First-principles data

- a-InGaZnO<sub>4</sub> model prepared by cooling at 3 K/ps, O atom (bonded to 2 In, 1 Ga and 1 Zn; 3.63 Å from the defect) at an O vacancy (charge 0; the missing O was bonded to 1 In and 2 Ga; nearest metals Ga at 1.7 Å, In at 1.9 Å, Ga at 2.4 Å, In at 3.3 Å and Ga at 3.4 Å): LAK on r2SCAN geometries (remark: such values missed their lab check; a learned potential made the glass) C_Q(¹⁷O) -2.89 MHz